Crystal & System & Functional & Remark & Zn 1s binding energy shift in the initial-state approximation, relative to the Zn mean in the pristine film [eV] \\
\hline
non-crystalline InGaZnO$_{4}$ formed by cooling at 3 kelvin per picosecond & Zn atom (neighbours O at 1.94, 1.95, 2.03 and 2.09 Å; nearest metal Zn at 2.67 Å), no defects, quench #4 & DFT (r2SCAN) & not checked against measurements; a learned potential made the glass & 0.31 \\